tantalum mononitride in P6$_{3}$/mmc by DFT-r2SCAN -> bulk modulus B$_{0}$ 348 GPa; vs experiment: TaN (phase not stated): bulk modulus 288 GPa
Ge$_{4}$Te$_{3}$S (100) surface in P2/c by r2SCAN+rVV10 -> surface energy γ 0.3 J/m2